Calculations on a free-standing 0.59 nm thick (001) film of TaAs [I41md] (4 atomic layers, unlike faces with the top one Ta-terminated, with 8.4 H atoms/nm² adsorbed in an ordered layer on the top face, 300 K, current along the more conductive in-plane <100> axis) with PBEsol + non-self-consistent spin-orbit coupling on rescaled r2SCAN geometries (remark: not checked against measurements; functionals differ widely on its moments; run without spin, though it may be magnetic) yield a ballistic conductance per unit width of 4.76 G₀/nm, an area-normalized ballistic conductance of 0.633 ×10¹⁵ S/m², an area-normalized ballistic conductance relative to bulk of 19.2 and a σ/σ_bulk (same constant τ) of 15.5.
With DFT-HSE06, we obtain for Ag on Zn's site next to interstitial Li in wurtzite ZnO [P63mc] (charge +1, spin 1/2, about Cs symmetry, nucleus: Zn with 4 O at 1.95 to 1.99 Å, 2.97 Å from the atom with the most spin, mean of 2 alike) (remark: the isotropic part lacks core polarization) a ⁶⁷Zn principal hyperfine coupling constant (smallest in magnitude) of -5.50 MHz, a principal component of A(⁶⁷Zn) with the second-largest absolute value of -6.53 MHz and a ⁶⁷Zn principal hyperfine coupling constant (largest in magnitude) of -8.44 MHz.
Calculations on SiH3SiH2SiH2 adsorbed on Ru/Si-terminated CsCl-type RuSi(110) precovered with 2.1 tmm per nm² (0.97 nm² cell, tmm: trimethylenemethane) with rev-vdW-DF2 (remark: this method missed its lab check on clean surfaces; the surface itself rearranges; an adsorbate has partly split) yield a ΔE_form (ref. SiH4(g) and H2(g)) of -3.35 eV and an adsorption energy relative to that on the clean surface (positive = destabilized) of -0.02 eV.
With harmonic transition-state theory on rev-vdW-DF2, we obtain for H2O2* → 2 OH* on Cp-precovered Ir(111) (1.9 Cp/nm²) (1.61 nm² cell) (remark: this method missed its lab check on clean surfaces' barriers; the layer has a lower arrangement that the search missed; any barrier to entering the layer is left out) a log10 of the probability of reaction per impinging gas molecule at 300 °C, provided the layer does not block it of 0.0.
Calculations on the reaction MoO2(acac)2(g) + 4 HCOOH(g) → Mo(s) + 11 HCHO(g) + 3 CO(g) (acac: acetylacetonate) with RPBE//rev-vdW-DF2 (remark: this method missed its lab check, putting depositions too far uphill) yield a ΔE_elec of reaction of 13.41 eV, a ΔG_rxn (200 °C, each gas at 1 bar) of 5.39 eV, a ΔG_rxn (300 °C, each gas at 1 bar) of 3.96 eV and a ΔG_rxn (400 °C, each gas at 1 bar) of 2.54 eV.
Calculations on the reaction CH3CH2I* → CH2CH2I* + H* on Ru(0001) precovered with 0.6 p-cymene per nm² (1.59 nm² cell, cymene: p-cymene) with harmonic transition-state theory on r2SCAN+rVV10//rev-vdW-DF2 (remark: the same calculation in rev-vdW-DF2 missed its lab check on clean surfaces' barriers; any barrier to entering the layer is left out; the saddle is mainly another motion than the bond's breaking; may be too fast, as any rise to the separated fragments isn't counted; a reactant or product has no intact minimum; further bonds break past the saddle) yield a log10 of the probability of reaction per impinging gas molecule at 300 °C, provided the layer does not block it of 0.0.
Calculations on interstitial Pd in α-quartz GeO2 [P3121] with DFT-HSE06 (remark: a lower state may be missing; this method missed its lab check on levels) yield a zero-phonon line for electron capture in charge state +2 of 4.09 eV, a Franck–Condon shift for electron capture at charge +2 of 1.60 eV, a mean energy of the phonons coupled to electron capture by a center of charge +2 of 49 meV, a classical barrier for nonradiative electron capture in the +2 charge state of 0.97 eV, a luminescence peak if a centre of charge +2 captures an electron radiatively of 2.49 eV and a spectral width of the emission at T = 300 K (e⁻ capture, initial q = +2) of 0.77 eV.
Calculations on the reaction Rh(hfac)(CO)2* → Rh(CO)2* + hfac* on Rh(211) precovered with 10.1 H per nm² (1.78 nm² cell, hfac: hexafluoroacetylacetonate) with rev-vdW-DF2 (remark: this method missed its lab check on clean surfaces' barriers; the barrier may be far too high, as the path may not begin at the reactant's lowest pose; DFT didn't follow the whole path; it binds differently on the clean surface; the clean surface's value is doubtful) yield a TS energy shift, covered minus clean surface, gas-referenced of 1.45 eV.
Calculations on the reaction CH3I* → CH3* + I* on Ni/Si-terminated NiSi(010) (axes b < a < c) with RPBE//rev-vdW-DF2 (remark: not checked against measurements) yield a reaction energy E_rxn, non-interacting separate adsorbates of -1.62 eV.
With HISS, we obtain for As on Ge's site next to C on Ge's site in diamond-cubic Ge [Fd-3m] (net spin 0 μB at charge +1 and 1 μB at charge 0) (remark: a lower electronic state was found; the pair isn't bound at some charges; from an extrapolated curve; such values missed their lab check) a structural relaxation energy of the q = 0 state from the atomic positions of the q = +1 state of 0.66 eV.
With ωB97M-V/C-PCM//B3LYP-D4, we obtain for the cleavage of the Ti–O bond by aqueous OH⁻ in the Ti(OH)3-OTi(OH)3 cluster model of TiO2 (2 further explicit waters, etchant at 1 mol/L, hydrolysis) (remark: this method missed its lab check; includes the metal's uptake of water; the metal may hold too few waters; forms with a further bridge, which can be much lower, were left out) a Gibbs energy change ΔG for forming the prereaction complex from the separated reactants at 25 °C of -67.6 kJ mol⁻¹, an activation free energy ΔG‡ for breaking the Ti-O bond at 25 °C (referenced to infinitely separated reactants) of -27.7 kJ mol⁻¹ and a relative Gibbs energy of the post-reaction complex (25 °C, separated reactants as zero) of -39.5 kJ mol⁻¹.
Calculations on a vacancy of P next to interstitial H in zinc-blende GaP [F-43m] (charge -1, Cs symmetry, atom: the defect's H, with 1 Ga as neighbours) with DFT-r2SCAN yield an Einstein frequency along the stiffest axis (all other atoms fixed) of 1571 1/cm, an Einstein wavenumber along the intermediate principal axis (all other atoms fixed) of 590 1/cm and an Einstein wavenumber along the softest principal axis (all other atoms fixed) of 510 1/cm.
Calculations on oxygen-site fluorine next to oxygen-site fluorine (FO–FO) in ferroelectric orthorhombic HfO2 (charge +1, spin 1/2, on the O site with 3 Hf at a mean 2.10 Å and the O site with 3 Hf at a mean 2.10 Å, about C1 symmetry, nucleus: Hf with 7 O at 2.05 to 2.23 Å, 3.34 Å from the atom with the most spin) with DD-PBE0 on HSE06 geometries (remark: this charge is never the stable one; the electron may be partly the host's own) yield a Voronoi spin population of the atom of 0.018 electrons.
Calculations on phosphorus-site tin (SnP) in ordered In0.5Al0.5P [P-4m2] with r2SCAN with HSE06 band edges (remark: this method missed its lab check) yield a lowest stable net charge of -1 e.
With harmonic transition-state theory on r2SCAN+rVV10//rev-vdW-DF2, we obtain for the surface reaction acac* → CH3C(O)CHC(CH2)O* + H* on NiAl(100), Al termination (acac: acetylacetonate) (remark: the same calculation in rev-vdW-DF2 missed its lab check on barriers) a log10 of the rate constant of the forward reaction in s⁻¹ at 200 °C of 5.8, a log10 of the rate constant of the forward reaction in s⁻¹ at 300 °C of 7.1, a log10 of the rate constant of the forward reaction in s⁻¹ at 400 °C of 8.0 and a log10 of the reverse rate constant in s⁻¹ at 300 °C, per site at unit coverages of -2.3.
Calculations on silicon-site hafnium next to a copper interstitial (Hf(Si)–Cu(i)) in α-quartz SiO2 [P3_221] (charge 0, spin 1/2, about C1 symmetry, nucleus: O with 2 Si at 1.63 to 1.64 Å and 1 Cu at 2.14 Å, 2.14 Å from the atom with the most spin) with r2SCAN on HSE06 geometries (remark: this charge is never the stable one; in a test radical the isotropic part was over 25% off the all-electron value) yield a ¹⁷O isotropic hyperfine coupling constant of -30.6 MHz and an anisotropic part b of the ¹⁷O hyperfine interaction (A∥ = a_iso + 2b) of -2.49 MHz.